Simulation summary

We ran DFT-HSE06 on I-42d MgGeP2(110) on I-42d CuGaSe2(110) (remark: not checked against measurements) and found that its VBO (MgGeP$_{2}$ − CuGaSe$_{2}$) is -0.39 eV and its CBO (MgGeP$_{2}$ − CuGaSe$_{2}$) is 0.32 eV.
When the junction between SrTiO$_{3}$ and Ba$_{x}$Sr$_{1-x}$TiO$_{3}$ (x = 0.5), strained to KTaO$_{3}$ (001) is calculated with a dielectric-dependent hybrid + SOC, the VBO (SrTiO$_{3}$ − Ba$_{0.5}$Sr$_{0.5}$TiO$_{3}$) is 0.011 eV, the calculated bandgap of SrTiO$_{3}$ is 3.371 eV and the calculated bandgap of Ba$_{0.5}$Sr$_{0.5}$TiO$_{3}$ is 3.223 eV.
We ran r2SCAN with HSE06 band edges on YIn on AlSb(001) (remark: this method failed its lab check) and found that its n-SBH is 0.69 eV and its p-SBH is 0.88 eV.
When the junction between Al$_{0.875}$Ga$_{0.125}$As$_{0.3125}$Sb$_{0.6875}$ and GaAs$_{1-x}$Sb$_{x}$ (x = 0.4375), strained to InP (001) is calculated with HSE06 + SOC, the CBO (GaAs$_{0.5625}$Sb$_{0.4375}$ − Al$_{0.875}$Ga$_{0.125}$As$_{0.3125}$Sb$_{0.6875}$) is -0.480 eV, the VBO (Al$_{0.875}$Ga$_{0.125}$As$_{0.3125}$Sb$_{0.6875}$ − GaAs$_{0.5625}$Sb$_{0.4375}$) is -0.147 eV, the calculated bandgap of Al$_{0.875}$Ga$_{0.125}$As$_{0.3125}$Sb$_{0.6875}$ is 1.318 eV and the calculated bandgap of GaAs$_{0.5625}$Sb$_{0.4375}$ is 0.690 eV.
When tetragonal ScVO$_{4}$(101) with a pyrite CuS$_{2}$(110) overlayer is calculated with r2SCAN+rVV10 (remark: this method failed a lab check: work of separation), the work of separation per unit area is 0.44 J/m2.
When tetragonal HfSiS(001) with a hexagonal PtSn(10-10) overlayer is calculated with r2SCAN+rVV10, the work of separation per unit area is 0.48 J/m2, the shortest distance across the interface is 2.64 Å and the work function difference (PtSn minus HfSiS) is -0.13 eV.
When the Ir(111)/PbF$_{2}$(110) interface is calculated with r2SCAN+rVV10, the interfacial spacing d is 2.28 Å.
When the rhombohedral InGaZnO$_{4}$(11-20)/trigonal Mg$_{3}$Sb$_{2}$(10-11) heterojunction is calculated with r2SCAN+rVV10 with HSE06 band edges, the VBO (InGaZnO$_{4}$ − Mg$_{3}$Sb$_{2}$) is -3.02 eV and the CBO (InGaZnO$_{4}$ − Mg$_{3}$Sb$_{2}$) is -0.55 eV.
We ran r2SCAN+rVV10 with HSE06 band edges on the monoclinic Y$_{2}$GeO$_{5}$(10-1)/cubic InSb(100) heterojunction and found that its VBO (Y$_{2}$GeO$_{5}$ − InSb) is -3.93 eV and its CBO (Y$_{2}$GeO$_{5}$ − InSb) is 1.84 eV.
When Pnma CoB(001) on P-3m1 ZrSe2(0001) is calculated with r2SCAN+rVV10, the shortest distance across the interface is 2.35 Å and the interface dipole is -0.35 eV.
We ran r2SCAN+rVV10 with HSE06 band edges on the tetragonal TiAl(001)/cubic Sc$_{2}$O$_{3}$(110) interface (remark: this method failed a lab check: a barrier's change between two metals on one substrate) and found that its n-SBH is 1.16 eV and its p-SBH is 4.52 eV.
We ran r2SCAN with hybrid band edges on amorphous La0.8Al0.2O1.5 on 4H-SiC (remark: a learned potential made the glass) and found that its valence-edge offset (barrier for holes) is 1.825 eV.
When the junction between GaP$_{1-x}$Sb$_{x}$ (x = 0.75) and In$_{x}$Al$_{1-x}$As (x = 0.4375), strained to InP (110) is calculated with HSE06 + SOC, the CBO (In$_{0.4375}$Al$_{0.5625}$As − GaP$_{0.25}$Sb$_{0.75}$) is -0.216 eV, the VBO (GaP$_{0.25}$Sb$_{0.75}$ − In$_{0.4375}$Al$_{0.5625}$As) is 0.852 eV, the calculated bandgap of GaP$_{0.25}$Sb$_{0.75}$ is 0.861 eV and the calculated bandgap of In$_{0.4375}$Al$_{0.5625}$As is 1.497 eV.
When R-3 CrBr3(0001) on P63/mmc WS2(0001) is calculated with r2SCAN+rVV10 with HSE06 band edges, the VBO (CrBr$_{3}$ − WS$_{2}$) is -2.03 eV and the CBO (CrBr$_{3}$ − WS$_{2}$) is -0.53 eV.
We ran HSE06 + SOC on the junction between InAs and ZnSe$_{1-x}$Te$_{x}$ (x = 0.875), strained to InAs (110) and found that its VBO (InAs − ZnSe$_{0.125}$Te$_{0.875}$) is 0.157 eV, its calculated bandgap of InAs is 0.300 eV and its calculated bandgap of ZnSe$_{0.125}$Te$_{0.875}$ is 1.796 eV.
We ran DFT-r2SCAN on a crystalline HfWC$_{2}$ gate electrode on a-Al$_{2}$O$_{3}$ (remark: a learned potential made the glass; this method failed its lab check) and found that its effective work function (EWF) is 3.852 eV.